Simulation summary

An O atom (bonded to 2 In and 2 Zn; 3.35 Å from the defect) at an O vacancy holding one H (charge -1; as H on metal; the missing O was bonded to 1 In, 1 Ga and 1 Zn; nearest metals Ga at 1.7 Å, Zn at 1.9 Å, Zn at 2.9 Å, In at 3.2 Å and In at 3.6 Å) in a-InGaZnO4 (low density, 5.24 g/cc) was studied in DFT (r2SCAN) (remark: not checked against measurements; a learned potential made the glass; it may ionize in a larger cell; metals trap two of the electrons, and in HSE06 such forms are almost never as stable as charge +1; without the cell's charged background, about 0.2 eV higher per unit of positive charge; with the core hole its sign may differ), where its O 1s binding energy shift in the initial-state approximation, relative to the O mean in the pristine film equals -0.28 eV and its initial-state ΔBE(O 1s) vs. the same atom without the defect equals 0.04 eV.